Calculated properties

Task: estimate the r2SCAN shifted to the HSE06 gap result for rhombohedral K3CrO3F3 in R3.
Answer: ordinary index no at 589 nm (E ⊥ c) 1.89 and real part of the refractive index for E ∥ c at 589 nm 1.62

Q: What does r2SCAN+U+rVV10 shifted to the HSE06 gap give for ZnMnCl6 in P-31m?
A: The ordinary index no at 589 nm (E ⊥ c) is 2.36 and the real part of the refractive index for E ∥ c at 589 nm is 2.43.